DFT results

Formula  Space group  Theory  Result
SrNiSnGe2  I4mm, No. 107  r²SCAN  nearest-neighbour bond length d(Ni–Ge) 2.42 Å; nearest-neighbour bond length d(Ni–Sn) 2.54 Å; nearest-neighbour bond length d(Sr–Sn) 3.32 Å
Sc2AsSe  P4/mmm, No. 123  r²SCAN  nearest-neighbour bond length d(Sc–As) 2.73 Å; nearest-neighbour bond length d(Sc–Se) 2.73 Å
Yb2CuWO6  C2/m, No. 12  r2SCAN+U  nearest-neighbour bond length d(W–O) 1.91 Å; nearest-neighbour bond length d(Cu–O) 2.08 Å; nearest-neighbour bond length d(Yb–O) 2.20 Å
Pd9ZnSb2  P4/mmm, No. 123  r²SCAN  smallest palladium–palladium separation d_min 2.75 Å; nearest-neighbour bond length d(Pd–Zn) 2.75 Å; nearest-neighbour bond length d(Pd–Sb) 2.76 Å
Zr6GaTe2  P-62m, No. 189  r²SCAN  nearest-neighbour bond length d(Zr–Ga) 2.71 Å; nearest-neighbour bond length d(Zr–Te) 2.93 Å
PdPt3Zn4  I4/mmm, No. 139  r²SCAN  nearest-neighbour bond length d(Pd–Zn) 2.65 Å; nearest-neighbour bond length d(Pt–Zn) 2.65 Å
LaAsO3  R-3m, No. 166  r2SCAN+rVV10  nearest-neighbour bond length d(As–O) 1.79 Å; nearest-neighbour bond length d(La–O) 2.30 Å
Pd5AgBi  P4/mmm, No. 123  r²SCAN  nearest-neighbour bond length d(Pd–Bi) 2.75 Å; nearest-neighbour bond length d(Pd–Ag) 2.81 Å
Rb3NaIr2O9  P6_3/mmc, No. 194  r²SCAN  nearest-neighbour bond length d(Ir–O) 1.81 Å; nearest-neighbour bond length d(Na–O) 2.35 Å; nearest-neighbour bond length d(Rb–O) 3.02 Å
TiCoBi  F-43m  r²SCAN  nearest-neighbour bond length d(Co–Bi) 2.59 Å; nearest-neighbour bond length d(Ti–Co) 2.59 Å
PuP2O7  Pa-3  r²SCAN  nearest-neighbour bond length d(P–O) 1.51 Å; nearest-neighbour bond length d(Pu–O) 2.22 Å
Ba3Ga4Ge4  C2/m  r²SCAN  smallest germanium–germanium separation d_min 2.54 Å; nearest-neighbour bond length d(Ga–Ge) 2.57 Å; nearest-neighbour bond length d(Ba–Ga) 3.30 Å
FeAgSn4  I4/mcm  r²SCAN  nearest-neighbour bond length d(Fe–Sn) 2.82 Å; nearest-neighbour bond length d(Fe–Ag) 2.92 Å
C11H10ClNO2S  P-1  r2SCAN+rVV10  nearest-neighbour bond length d(C–H) 1.08 Å; nearest-neighbour bond length d(C–N) 1.16 Å; nearest-neighbour bond length d(C–O) 1.21 Å; smallest carbon–carbon separation d_min 1.39 Å; nearest-neighbour bond length d(C–S) 1.68 Å; nearest-neighbour bond length d(C–Cl) 1.80 Å
Mo5CrGa2  P-4m2, No. 115  r²SCAN  nearest-neighbour bond length d(Mo–Cr) 2.43 Å; smallest molybdenum–molybdenum separation d_min 2.45 Å; nearest-neighbour bond length d(Mo–Ga) 2.70 Å
Ce2N2S  P-3m1  r²SCAN  nearest-neighbour bond length d(Ce–N) 2.29 Å; nearest-neighbour bond length d(Ce–S) 2.98 Å
YSc2Ga2  P4/mbm, No. 127  r²SCAN  nearest-neighbour bond length d(Sc–Ga) 2.81 Å; nearest-neighbour bond length d(Y–Ga) 3.05 Å
C17H14N4S  P21  r2SCAN+rVV10  nearest-neighbour bond length d(H–N) 1.01 Å; nearest-neighbour bond length d(C–H) 1.08 Å; nearest-neighbour bond length d(C–N) 1.29 Å; smallest carbon–carbon separation d_min 1.37 Å; nearest-neighbour bond length d(C–S) 1.68 Å
FrAgThTe3  Cmcm, No. 63  r2SCAN+rVV10  nearest-neighbour bond length d(Ag–Te) 2.80 Å; nearest-neighbour bond length d(Th–Te) 3.13 Å; nearest-neighbour bond length d(Fr–Te) 3.86 Å
Ce3Ir2B2N3  I4/mmm  r²SCAN  nearest-neighbour bond length d(B–N) 1.50 Å; nearest-neighbour bond length d(Ir–B) 2.20 Å; nearest-neighbour bond length d(Ce–N) 2.39 Å
Mn2VO9  P2_1, No. 4  r2SCAN+U+rVV10  nearest-neighbour bond length d(Mn–O) 1.56 Å; nearest-neighbour bond length d(V–O) 1.56 Å
CaMgAl  Pmmn  r²SCAN  nearest-neighbour bond length d(Mg–Al) 2.91 Å; nearest-neighbour bond length d(Ca–Al) 3.23 Å
PtInGa  Pnma, No. 62  r²SCAN  nearest-neighbour bond length d(Pt–Ga) 2.56 Å; nearest-neighbour bond length d(Pt–In) 2.68 Å
Ba5Pt  Pmma, No. 51  r²SCAN  nearest-neighbour bond length d(Ba–Pt) 3.18 Å; smallest barium–barium separation d_min 3.87 Å
FrNd(SO4)2  P-3, No. 147  r²SCAN  nearest-neighbour bond length d(S–O) 1.45 Å; nearest-neighbour bond length d(Nd–O) 2.35 Å; nearest-neighbour bond length d(Fr–O) 3.33 Å
V2CrSi6  C222, No. 21  r²SCAN  smallest silicon–silicon separation d_min 2.46 Å; nearest-neighbour bond length d(V–Si) 2.47 Å; nearest-neighbour bond length d(Cr–Si) 2.48 Å
Tl2Mn2NpSe4  C2/m, No. 12  r2SCAN+rVV10  nearest-neighbour bond length d(Mn–Se) 2.50 Å; nearest-neighbour bond length d(Np–Se) 2.92 Å; nearest-neighbour bond length d(Tl–Se) 3.30 Å
MgPd4PtAs  P4/mmm, No. 123  r²SCAN  nearest-neighbour bond length d(Pd–As) 2.49 Å; nearest-neighbour bond length d(Mg–Pt) 2.80 Å
Sr2Pd4Ge3Sb  P-4m2  r²SCAN  nearest-neighbour bond length d(Pd–Ge) 2.52 Å; nearest-neighbour bond length d(Pd–Sb) 2.67 Å; nearest-neighbour bond length d(Sr–Pd) 3.37 Å
Zn2SiTe4  I-42m, No. 121  r2SCAN+rVV10  nearest-neighbour bond length d(Si–Te) 2.53 Å; nearest-neighbour bond length d(Zn–Te) 2.64 Å
Mg6Rh5Pd  Cmmm, No. 65  r²SCAN  nearest-neighbour bond length d(Mg–Rh) 2.67 Å; nearest-neighbour bond length d(Mg–Pd) 2.69 Å
CaPuBr4  C2/m, No. 12  r2SCAN+rVV10  nearest-neighbour bond length d(Ca–Br) 2.89 Å; nearest-neighbour bond length d(Pu–Br) 3.00 Å